Calculated properties

Q: What does rVV10 give for NiB2 (P63/mmc)?
A: The electronic DOS in a window of about ±0.2 eV centered on the Fermi energy is 0.469 states/eV per atom.

Task: estimate the DFT (LDA) result for WCr2 (Fd-3m).
Answer: electronic DOS in a window of about ±0.2 eV centered on the Fermi energy 1.500 states/eV per atom

In experiments on unstrained FeGe (hexagonal, P6/mmm), the ordered moment is 1.7 μB (for Fe, neutron diffraction).
Q: What does HSEsol give for kagome FeGe (uniaxial strain ε = -3.6% along [1-100])?
A: The electronic DOS in a window of about ±0.2 eV centered on the Fermi energy is 0.327 states/eV per atom, the spin polarisation near the Fermi level is -6.52 %, the largest on-site spin moment is 2.807 Bohr magnetons, the total energy per atom referenced to zero strain is 14.53 meV/atom and the uniaxial stress σ (positive in tension) is -8.588 GPa.

Task: estimate the optB88-vdW result for TiNbAl2 (Fm-3m) (in the TiNbRu2 lattice) (remark: doubtful).
Answer: electronic DOS in a window of about ±0.2 eV centered on the Fermi energy 0.856 states/eV per atom

Q: What does TM give for Hf3PtCu2 (P4/mmm) (remark: doubtful: the cell isn't fully relaxed)?
A: The electronic DOS in a window of about ±0.2 eV centered on the Fermi energy is 0.909 states/eV per atom.

Task: estimate the DFT-r2SCAN result for MoCoRh5Pb (Pmmm) (in the MoCoRh5Ga lattice).
Answer: electronic DOS in a window of about ±0.2 eV centered on the Fermi energy 0.641 states/eV per atom

Task: estimate the DFT-HSE06 result for Mo3Pb (Pm-3n) (in the Mo3Sn lattice).
Answer: electronic DOS in a window of about ±0.2 eV centered on the Fermi energy 0.519 states/eV per atom

Q: What does DFT-PBEsol give for MgCu6In (P-6m2)?
A: The electronic DOS in a window of about ±0.2 eV centered on the Fermi energy is 0.319 states/eV per atom.